## MnCo (Pmma)
LDA (VWN) results
density of states within about 0.2 eV of the Fermi level: 0.986 states/eV per atom
mean Fermi velocity: 2.802 10⁵ m/s

## Y4S (R-3m, #166)
PBEsol results
energy of formation: -0.81 eV/atom